Simulation summary

crystal	symmetry	case	functional	remark	result
TiCu₂	P6/mmm	(101̄0)-oriented surface, film 3.6 angstroms in thickness	PBEsol	-	calculated energy gap 0.00 eV
ScSeS	P-1	(010) surface, 9.6 Å film	HSE06	-	calculated minimum direct band gap 2.577 eV
NiBiSe	P2₁3	neutral Se on the Bi site (Se_{Bi}), 24-atom supercell, elemental reference states	PBEsol	-	formation energy E_f 0.18 eV
Ga₂Al₂PAs₃	Cm	neutral vacancy on the Al sublattice (V_{Al}) (next to 2 As and 2 P), 32-atom supercell, elemental reference states	SevenNet-l3i5 (machine-learned potential)	-	formation energy E_f 3.03 eV
YPt₂Cu	I4/mmm	-	HSE03	-	mean density of states in a window of roughly ±0.2 eV centred on EF 0.272 states/eV per atom; mean magnitude of the group velocity on the Fermi surface 7.744 10⁵ m/s
Zr₈In₄Al₃Ga	I4/mmm	-	r²SCAN	-	calculated energy gap 0.00 eV
Hf₃P	Cmcm	(010)-oriented surface, film 15.4 angstroms in thickness	WC	doubtful: it includes the strain energy of another functional's geometry	surface energy σ 2.20 J/m^2
CsScCdBr₆	P312	-	HISS	-	calculated energy gap 4.92 eV
K₂AgVSe₄	Fddd	(100)-oriented surface, film 7.3 angstroms in thickness	PBEsol	-	maximum site-projected spin moment 1.958 μ_B
NiTa2O6	P42/mnm	(100) surface, 4.7 Å film	r2SCAN+rVV10	-	maximum site-projected spin moment 1.665 μ_B
α′-Ag3In	Pm-3m	Li substituting for In, 1 in 8	vdW-DF3-opt2	-	mean density of states in a window of roughly ±0.4 eV centred on EF 0.291 states/eV per atom
rock-salt tin telluride	Fm3̄m	(112̄0)-oriented surface, film 13.3 angstroms in thickness	CHGNet 0.3.0 (machine-learned potential)	-	surface energy σ 0.10 J/m^2
ZnCdSn₂Sb₄	I4̄	-	PBEsol+D3	doubtful: it includes the strain energy of another functional's geometry	ZnSnSb₂–CdSnSb₂ mixing energy (I4̄2d endmembers as reference) 3.044 meV/atom
In₂Ga₂SSe₃	P1	-	HSE06+D3(BJ)	-	calculated widest band gap in the vicinity of the Fermi level 1.445 eV; calculated occupied-unoccupied gap 1.445 eV
sodium triniobate	Ibam	Ti-for-Nb substitution (Ti_{Nb}) (8-fold site), 1 of 6 replaced	r²SCAN	-	a-axis length 7.347 Å; cell length b 10.28 Å; lattice constant c 7.003 Å; mean dopant-site bond length (CN = 8) 2.067 Å; lattice volume change on a per-atom basis -1.135 %
Mo₃SnS₇Te	P3m1	Sb-for-Mo substitution (Sb_{Mo}) (site 1 of 3), 16.7% Sb doping	mBEEF	-	mean density of states in a window of roughly ±0.4 eV centred on EF 0.129 states/eV per atom
Rh₂In₃	P3̄m1	(0001)-oriented surface, film 21.9 angstroms in thickness	WC	-	mean density of states in a window of roughly ±0.2 eV centred on EF 0.548 states/eV per atom
UAu2Al2	Cmme	-	PBEsol+SOC	not the ground state	magnetic moment 0.38 μB per atom
PtNiCu₆	C2/m	neutral Ni on the Pt site (Ni_{Pt}), supercell size: 32 atoms	HISS	-	mean density of states in a window of roughly ±0.4 eV centred on EF 0.240 states/eV per atom
In3SbS6	P21/m	(010) surface, 3.8 Å film	rMS-RPBEl	-	CBM depth below vacuum 3.88 eV
SrMg2PtIn	I4mm	neutral In-on-Pt antisite, 25-atom cell, from the pure elements	HSE06	doubtful: it includes the strain energy of another functional's geometry	formation energy E_f 1.55 eV
Ca2Pd2Cu	C2/m	Pt substituting for Pd, 1 in 12	OFR2	doubtful: it includes the strain energy of another functional's geometry	ΔE_sub -0.58 eV
LaZrCo₁₀	Pmmm	neutral vacancy on the Co sublattice (V_{Co}) (site 3 of 5), supercell size: 24 atoms	PBEsol	-	mean outward NN displacement Δr around the defect -0.029 Å; largest displacement of a host atom 0.153 Å
B₄N₃P	Amm2	Se-for-P substitution (Se_{P}), 1 of 8 replaced	HSE06	doubtful: it includes the strain energy of another functional's geometry	ΔE_sub 3.87 eV